Computed values

Compound	Space group	Case	Theory	Remark	Result
WHfS3Te	P3m1	at 1.5 GPa	r2SCAN+D3(BJ)	-	volume 21 Å³/atom
NbSn2STe4Se	-	nanosheet	PBEsol	doubtful	density of states within about 0.2 eV of the Fermi level 0.262 states/eV per atom
PbCdTe2	P4/mmm	-	PET-MAD-S 1.6 (machine-learned potential)	-	energy relative to the R-3m order 33.98 meV/atom
RuCo3NiSi10	Imm2	+2% biaxial strain in the (001) plane	r²SCAN	doubtful	energy relative to the unstrained cell 8.366 meV/atom